DFT results

UBr₃Cl (space group C2/m) by r2SCAN+rVV10 shifted to the HSE06 gap → computed onset–gap separation (E_onset − E_gap) 0.14 eV, threshold energy for direct absorption of 10 per micrometer 4.18 eV, direct absorption coefficient at 589 nm 0.00 per μm, theoretical maximum power conversion efficiency of a 0.5 μm thick solar cell from direct absorption 6.2 %
ordered Rb₀.₅K₁.₅CuP (space group Pm) by r2SCAN+rVV10 shifted to the HSE06 gap → computed onset–gap separation (E_onset − E_gap) 0.36 eV, threshold energy for direct absorption of 10 per micrometer 2.57 eV, direct absorption coefficient at 589 nm 0.54 per μm, theoretical maximum power conversion efficiency of a 0.5 μm thick solar cell from direct absorption 17.6 %
Sn₂K₂S₅ (space group C2/c) by r2SCAN+rVV10 shifted to the HSE06 gap → computed onset–gap separation (E_onset − E_gap) 0.24 eV, threshold energy for direct absorption of 10 per micrometer 3.08 eV, direct absorption coefficient at 589 nm 0.00 per μm, theoretical maximum power conversion efficiency of a 0.5 μm thick solar cell from direct absorption 8.6 %
PuTeCl (space group P2₁/m) by r2SCAN+rVV10 shifted to the HSE06 gap → computed onset–gap separation (E_onset − E_gap) 0.12 eV, threshold energy for direct absorption of 10 per micrometer 2.18 eV, direct absorption coefficient at 589 nm 6.8 per μm, theoretical maximum power conversion efficiency of a 0.5 μm thick solar cell from direct absorption 22.8 %
IrSeCl (space group P3m1) by r2SCAN shifted to the HSE06 gap with spin–orbit coupling → computed onset–gap separation (E_onset − E_gap) 0.04 eV, threshold energy for direct absorption of 10 per micrometer 2.60 eV, direct absorption coefficient at 589 nm 0.00 per μm, theoretical maximum power conversion efficiency of a 0.5 μm thick solar cell from direct absorption 17.1 %
PaLiRb₂Te₄ (space group P2/m) by r2SCAN+rVV10 shifted to the HSE06 gap → computed onset–gap separation (E_onset − E_gap) 0.14 eV, threshold energy for direct absorption of 10 per micrometer 2.02 eV, direct absorption coefficient at 589 nm 9.5 per μm, theoretical maximum power conversion efficiency of a 0.5 μm thick solar cell from direct absorption 25.7 %
UBa₃TlS₆ (space group R3̄c) by r2SCAN+rVV10 shifted to the HSE06 gap → computed onset–gap separation (E_onset − E_gap) 0.45 eV, threshold energy for direct absorption of 10 per micrometer 3.06 eV, direct absorption coefficient at 589 nm 0.00 per μm, theoretical maximum power conversion efficiency of a 0.5 μm thick solar cell from direct absorption 10.7 %
tetragonal Ba2YCu3O6 (space group P4/mmm) by r2SCAN shifted to the HSE06 gap → computed onset–gap separation (E_onset − E_gap) 0.62 eV, threshold energy for direct absorption of 10 per micrometer 3.69 eV, direct absorption coefficient at 589 nm 0.00 per μm, theoretical maximum power conversion efficiency of a 0.5 μm thick solar cell from direct absorption 3.3 %
Na4LaSc3Se8 (space group R-3m) by r2SCAN shifted to the HSE06 gap → computed onset–gap separation (E_onset − E_gap) 0.68 eV, threshold energy for direct absorption of 10 per micrometer 3.13 eV, direct absorption coefficient at 589 nm 0.00 per μm, theoretical maximum power conversion efficiency of a 0.5 μm thick solar cell from direct absorption 4.0 %
AgNaKF₆ (space group C2) by r2SCAN shifted to the HSE06 gap → computed onset–gap separation (E_onset − E_gap) 0.03 eV, threshold energy for direct absorption of 10 per micrometer 3.94 eV, direct absorption coefficient at 589 nm 0.00 per μm, theoretical maximum power conversion efficiency of a 0.5 μm thick solar cell from direct absorption 3.8 %
HgCrIO6 (space group P312) by r2SCAN shifted to the HSE06 gap → computed onset–gap separation (E_onset − E_gap) 0.52 eV, threshold energy for direct absorption of 10 per micrometer 3.79 eV, direct absorption coefficient at 589 nm 0.35 per μm, theoretical maximum power conversion efficiency of a 0.5 μm thick solar cell from direct absorption 13.0 %
Sn₂PtNiZr₂ (space group Pm) by r2SCAN shifted to the HSE06 gap → computed onset–gap separation (E_onset − E_gap) 0.77 eV, threshold energy for direct absorption of 10 per micrometer 1.71 eV, direct absorption coefficient at 589 nm 40 per μm, theoretical maximum power conversion efficiency of a 0.5 μm thick solar cell from direct absorption 11.2 %
BiMgMnO6 (space group P-1) by r2SCAN shifted to the HSE06 gap → computed onset–gap separation (E_onset − E_gap) 0.06 eV, threshold energy for direct absorption of 10 per micrometer 1.47 eV, direct absorption coefficient at 589 nm 28 per μm, theoretical maximum power conversion efficiency of a 0.5 μm thick solar cell from direct absorption 31.6 %
ordered Ba₀.₇₅Sr₀.₂₅SnO₃ (space group Pmmm) by r2SCAN shifted to the HSE06 gap → computed onset–gap separation (E_onset − E_gap) 0.60 eV, threshold energy for direct absorption of 10 per micrometer 5.47 eV, direct absorption coefficient at 589 nm 0.00 per μm, theoretical maximum power conversion efficiency of a 0.5 μm thick solar cell from direct absorption 2.1 %
RhIBr2 (space group C2/m) by r2SCAN+rVV10 shifted to the HSE06 gap → computed onset–gap separation (E_onset − E_gap) 0.34 eV, threshold energy for direct absorption of 10 per micrometer 2.60 eV, direct absorption coefficient at 589 nm 0.00 per μm, theoretical maximum power conversion efficiency of a 0.5 μm thick solar cell from direct absorption 12.2 %
PdRb₂I₂Cl₂ (space group Pmm2) by r2SCAN+rVV10 shifted to the HSE06 gap → computed onset–gap separation (E_onset − E_gap) 0.80 eV, threshold energy for direct absorption of 10 per micrometer 3.06 eV, direct absorption coefficient at 589 nm 0.00 per μm, theoretical maximum power conversion efficiency of a 0.5 μm thick solar cell from direct absorption 5.5 %
PuCe₃K₄Se₈ (space group R3̄m) by r2SCAN+rVV10 shifted to the HSE06 gap → computed onset–gap separation (E_onset − E_gap) 0.00 eV, threshold energy for direct absorption of 10 per micrometer 4.59 eV, direct absorption coefficient at 589 nm 0.00 per μm, theoretical maximum power conversion efficiency of a 0.5 μm thick solar cell from direct absorption 3.7 %
SrCdAsF (space group P4/nmm) by r2SCAN shifted to the HSE06 gap → computed onset–gap separation (E_onset − E_gap) 0.03 eV, threshold energy for direct absorption of 10 per micrometer 2.52 eV, direct absorption coefficient at 589 nm 4.3 per μm, theoretical maximum power conversion efficiency of a 0.5 μm thick solar cell from direct absorption 28.2 %
Hg₃AgF₇ (space group C2/m) by r2SCAN shifted to the HSE06 gap → computed onset–gap separation (E_onset − E_gap) 0.71 eV, threshold energy for direct absorption of 10 per micrometer 4.72 eV, direct absorption coefficient at 589 nm 0.74 per μm, theoretical maximum power conversion efficiency of a 0.5 μm thick solar cell from direct absorption 14.5 %
Ga₂Mg₂Te₅ (space group P3̄m1) by r2SCAN+rVV10 shifted to the HSE06 gap → computed onset–gap separation (E_onset − E_gap) 0.63 eV, threshold energy for direct absorption of 10 per micrometer 2.29 eV, direct absorption coefficient at 589 nm 7.2 per μm, theoretical maximum power conversion efficiency of a 0.5 μm thick solar cell from direct absorption 16.2 %
CrTbO₄ (space group I4₁22) by r2SCAN+U shifted to the HSE06 gap (remark: 4f levels left out) → computed onset–gap separation (E_onset − E_gap) 0.31 eV, threshold energy for direct absorption of 10 per micrometer 2.37 eV, direct absorption coefficient at 589 nm 0.00 per μm, theoretical maximum power conversion efficiency of a 0.5 μm thick solar cell from direct absorption 9.3 %
ScNaCs₂P₂ (space group Ibam) by r2SCAN+rVV10 shifted to the HSE06 gap → computed onset–gap separation (E_onset − E_gap) 0.42 eV, threshold energy for direct absorption of 10 per micrometer 2.62 eV, direct absorption coefficient at 589 nm 0.00 per μm, theoretical maximum power conversion efficiency of a 0.5 μm thick solar cell from direct absorption 12.4 %
AgHgPO4 (space group Fdd2) by r2SCAN shifted to the HSE06 gap → computed onset–gap separation (E_onset − E_gap) 0.67 eV, threshold energy for direct absorption of 10 per micrometer 4.39 eV, direct absorption coefficient at 589 nm 0.00 per μm, theoretical maximum power conversion efficiency of a 0.5 μm thick solar cell from direct absorption 9.3 %
PaCs₂Se₃ (space group Cmcm) by r2SCAN+rVV10 shifted to the HSE06 gap → computed onset–gap separation (E_onset − E_gap) 0.00 eV, threshold energy for direct absorption of 10 per micrometer 4.04 eV, direct absorption coefficient at 589 nm 1.1 per μm, theoretical maximum power conversion efficiency of a 0.5 μm thick solar cell from direct absorption 15.0 %